Calculated properties

LaYInAl (F-43m, no. 216)
functional: rev-vdW-DF2
mean density of states in a window of roughly ±0.2 eV centred on EF: 0.462 states/eV per atom
mean Fermi speed: 4.614 10⁵ m/s
GH: 25.97 GPa
VRH Young's modulus: 67.54 GPa
C11: 70.16 GPa
C12: 49.44 GPa

Co4Ga3Ge (P4/mmm, no. 123), +1% strain applied along the [110] axis
functional: r2SCAN+rVV10
mean density of states in a window of roughly ±0.2 eV centred on EF: 0.385 states/eV per atom
spin polarization near the Fermi level: 28.69 %
largest on-site spin moment: 0.772 Bohr magnetons
energy relative to the unstrained structure: 0.778 meV/atom
uniaxial stress (tension positive): 2.105 GPa

YAu4CuGa2 (P4/mmm)
functional: r2SCAN+SOC
mean density of states in a window of roughly ±0.2 eV centred on EF: 0.357 states/eV per atom

TaTiWMo (F-43m, no. 216)
functional: LDA
mean density of states in a window of roughly ±0.2 eV centred on EF: 1.101 states/eV per atom
mean Fermi speed: 5.414 10⁵ m/s

ordered RaCu2As0.5P1.5 (Amm2, no. 38)
functional: LDA
mean density of states in a window of roughly ±0.2 eV centred on EF: 0.499 states/eV per atom

YIr2Al3 (P6/mmm, no. 191)
functional: LDA
mean density of states in a window of roughly ±0.2 eV centred on EF: 0.551 states/eV per atom

WMo6 (R-3m, no. 166)
functional: PBEsol
mean density of states in a window of roughly ±0.2 eV centred on EF: 0.596 states/eV per atom
GH: 126.7 GPa
VRH Young's modulus: 331.3 GPa
C11: 449.2 GPa
C12: 198.5 GPa
C13: 212.2 GPa

Mg3Pt3Ge (R-3m, no. 166), same cell size and shape as Mg3Rh3Ge
functional: PBEsol
mean density of states in a window of roughly ±0.2 eV centred on EF: 0.386 states/eV per atom